Simulation summary

Within WC, cubic Cl6CsIrNaRb (space group No. 216) (remark: doubtful: it includes the strain energy of another functional's geometry) is found to have a mixing energy relative to Rb2NaIrCl6 and Cs2NaIrCl6 in the Fm-3m structure of 0.521 meV per atom.

rhombohedral Bi2MgO6Zr (space group No. 148) was studied in GGA-PBEsol, where its lowest optical phonon frequency at Γ (imaginary shown as negative) equals 86.96 cm-1, its mean electronic dielectric constant ε_∞ equals 5.880, its directionally averaged long-wavelength refractive index equals 2.425 and its linear birefringence (e-ray index minus o-ray index) equals 0.026.

Within r2SCAN+SOC, tetragonal TeY (space group No. 129) (same cell size and shape as ScTe) is found to have a density of states within about 0.2 eV of the Fermi energy of 0.461 states/eV per atom and an average Fermi velocity of 5.323 10⁵ m/s.

tetragonal CaGeLa2N (space group No. 123) was studied in rev-vdW-DF2, where its calculated E_gap equals 0.00 eV.